Simulation summary

crystal, space group, functional, result
monoclinic K2MoO3(C2O4)·H2O, #14, HSE, calculated band gap 4.47 eV
Ho2AlSi2, Immm, r²SCAN, imaginary dielectric function ε_2 (interband only) at 0.5 eV 23; imaginary dielectric function ε_2 (interband only) at 0.75 eV 18; imaginary dielectric function ε_2 (interband only) at 1 eV 16; imaginary dielectric function ε_2 (interband only) at 1.25 eV 17; imaginary dielectric function ε_2 (interband only) at 1.5 eV 22; imaginary dielectric function ε_2 (interband only) at 2 eV 19
Cs2SeCl4, I4/mmm, r²SCAN+rVV10, ab-plane effective electron mass 0.69 m_e
AcBO3, Pnma, r²SCAN shifted to the HSE06 gap, long-wavelength index of refraction 1.80; ion-clamped dielectric constant 3.25; optical constant n at 589 nm 1.82; optical anisotropy Δn in the long-wavelength limit 0.065; birefringence at a wavelength of 589 nm 0.068; Abbe's number 64